Formula, Symmetry, System, Functional, Remark, Surface energy [J/m²]
(100) tetragonal GaAl4As2Sb3 surface, I-4m2, 6.3-Å-thick slab, HISS, doubtful: it includes the strain energy of another functional's geometry, 0.76